DFT results

La$_4$Y$_3$ScSe$_8$ (#166) by r²SCAN+rVV10 => absorptive part of the interband relative permittivity at 0.5 eV 28, absorptive part of the interband relative permittivity at 0.75 eV 6.5, absorptive part of the interband relative permittivity at 1 eV 3.2, absorptive part of the interband relative permittivity at 1.25 eV 2.6, absorptive part of the interband relative permittivity at 1.5 eV 2.2, absorptive part of the interband relative permittivity at 2 eV 2.6
Cs$_2$SrCd$_2$O$_4$ (#12) by r2SCAN => m*$_{DOS}$ (electrons) 0.43 m₀, effective density of states at the conduction band edge at 300 K 7.1e+18 cm^-3, gap to the next-higher conduction band 1.93 eV, m$_h$* 3.0 m₀, hole density-of-states effective mass 6.0 m₀, effective DOS N$_v$ (T = 300 K) 3.6e+20 cm^-3